Simulation summary

Crystal & Space group & Functional & Result \\
\hline
Sc2Fe2Ge3 & Cmcm & DFT (r2SCAN) & ρ 6.007 g cm⁻³; nearest-neighbor distance averaged over all atoms 2.538 angstrom; lattice constant a 4.034 angstrom; length of lattice vector b 17.00 angstrom; lattice constant c 6.762 angstrom; average distance from the Fe site to its 10 nearest neighbors 2.660 angstrom \\
ScPd2Sb & Fm-3m & rSCAN & mean density of states in a window of roughly ±0.2 eV centred on EF 0.310 states/eV per atom; ⟨vF⟩ 4.828 10⁵ m/s \\